Simulation summary

Nb2NiSi2 (C2/m) | r²SCAN | free-carrier plasma energy without interband screening 2.17 eV | minimum unscreened plasma energy over polarizations 2.08 eV | lowest plasmon energy ħω_pl 20.31 eV | solar absorptance of an opaque sample 45 % | visible light transmittance of a 10 nm film 21 % | bandwidth of hyperbolic dispersion 0.00 eV
Ca2Ni4Ga3Sn (P-4m2) | r²SCAN | free-carrier plasma energy without interband screening 4.41 eV | minimum unscreened plasma energy over polarizations 3.33 eV | lowest plasmon energy ħω_pl 13.32 eV | −Re(ε)/Im(ε) at a wavelength of 633 nm 0.79 | solar absorptance of an opaque sample 33 % | visible light transmittance of a 10 nm film 34 %
AuTaTe5 (Cmcm) | r2SCAN+rVV10 | free-carrier plasma energy without interband screening 3.80 eV | minimum unscreened plasma energy over polarizations 0.98 eV | lowest plasmon energy ħω_pl 17.22 eV | −Re(ε)/Im(ε) at a wavelength of 633 nm 0.00 | solar absorptance of an opaque sample 50 % | visible light transmittance of a 10 nm film 38 %
CaMg6Zn6 (Immm) | r²SCAN | free-carrier plasma energy without interband screening 5.73 eV | minimum unscreened plasma energy over polarizations 5.49 eV | lowest plasmon energy ħω_pl 11.62 eV | −Re(ε)/Im(ε) at a wavelength of 633 nm 1.2 | solar absorptance of an opaque sample 20 % | visible light transmittance of a 10 nm film 18 %
Nb12Ga3Ge (Pmmm) | r²SCAN | free-carrier plasma energy without interband screening 3.67 eV | minimum unscreened plasma energy over polarizations 3.60 eV | lowest plasmon energy ħω_pl 19.55 eV | solar absorptance of an opaque sample 37 % | visible light transmittance of a 10 nm film 18 % | bandwidth of hyperbolic dispersion 0.00 eV
HfZrGe (P-62m) | r²SCAN | free-carrier plasma energy without interband screening 2.91 eV | minimum unscreened plasma energy over polarizations 1.90 eV | lowest plasmon energy ħω_pl 17.51 eV | solar absorptance of an opaque sample 47 % | visible light transmittance of a 10 nm film 20 % | bandwidth of hyperbolic dispersion 0.00 eV
SrMg6Ge2 (P4/mmm) | r²SCAN | free-carrier plasma energy without interband screening 4.80 eV | minimum unscreened plasma energy over polarizations 4.57 eV | lowest plasmon energy ħω_pl 12.19 eV | −Re(ε)/Im(ε) at a wavelength of 633 nm 0.16 | solar absorptance of an opaque sample 36 % | visible light transmittance of a 10 nm film 16 %
LaPtZn3 (Cmcm) | r²SCAN | free-carrier plasma energy without interband screening 3.70 eV | minimum unscreened plasma energy over polarizations 2.72 eV | lowest plasmon energy ħω_pl 11.66 eV | −Re(ε)/Im(ε) at a wavelength of 633 nm 0.48 | solar absorptance of an opaque sample 35 % | visible light transmittance of a 10 nm film 28 %
Zr4Rh7Ge6 (Im-3m) | r²SCAN | free-carrier plasma energy without interband screening 2.05 eV | lowest plasmon energy ħω_pl 18.45 eV | solar absorptance of an opaque sample 46 % | visible light transmittance of a 10 nm film 16 % | average interband ε₂ between 800 and 2500 nm 21
SrIr4Si3 (P4/mmm) | r²SCAN | free-carrier plasma energy without interband screening 4.93 eV | minimum unscreened plasma energy over polarizations 4.62 eV | lowest plasmon energy ħω_pl 20.59 eV | solar absorptance of an opaque sample 44 % | visible light transmittance of a 10 nm film 29 % | bandwidth of hyperbolic dispersion 0.00 eV
YPd2Al2 (P4/nmm) | r²SCAN | free-carrier plasma energy without interband screening 5.22 eV | minimum unscreened plasma energy over polarizations 4.18 eV | lowest plasmon energy ħω_pl 13.89 eV | −Re(ε)/Im(ε) at a wavelength of 633 nm 1.3 | solar absorptance of an opaque sample 30 % | visible light transmittance of a 10 nm film 47 %
MgRuIn2 (Cmcm) | r²SCAN | free-carrier plasma energy without interband screening 2.66 eV | minimum unscreened plasma energy over polarizations 2.03 eV | lowest plasmon energy ħω_pl 13.45 eV | −Re(ε)/Im(ε) at a wavelength of 633 nm 0.05 | solar absorptance of an opaque sample 44 % | visible light transmittance of a 10 nm film 32 %
ScAg5Zn2 (Amm2) | r²SCAN | free-carrier plasma energy without interband screening 4.05 eV | lowest plasmon energy ħω_pl 9.20 eV | −Re(ε)/Im(ε) at a wavelength of 633 nm 0.58 | solar absorptance of an opaque sample 32 % | visible light transmittance of a 10 nm film 29 % | bandwidth of hyperbolic dispersion 0.00 eV
Ca2Zn3InGa4 (P-4m2) | r²SCAN | free-carrier plasma energy without interband screening 5.43 eV | minimum unscreened plasma energy over polarizations 3.89 eV | lowest plasmon energy ħω_pl 12.82 eV | −Re(ε)/Im(ε) at a wavelength of 633 nm 0.03 | solar absorptance of an opaque sample 40 % | visible light transmittance of a 10 nm film 19 %
Na2ZnF5 (Immm) | r²SCAN | free-carrier plasma energy without interband screening 1.69 eV | minimum unscreened plasma energy over polarizations 0.23 eV | lowest plasmon energy ħω_pl 1.66 eV | width of the transparency window above the plasmon 13.35 eV | solar absorptance of an opaque sample 76 % | visible light transmittance of a 10 nm film 93 %
Zr3NbC2N2 (R-3m) | r²SCAN | free-carrier plasma energy without interband screening 6.21 eV | minimum unscreened plasma energy over polarizations 5.72 eV | lowest plasmon energy ħω_pl 2.35 eV | width of the transparency window above the plasmon 0.00 eV | −Re(ε)/Im(ε) at a wavelength of 633 nm 1.8 | solar absorptance of an opaque sample 33 %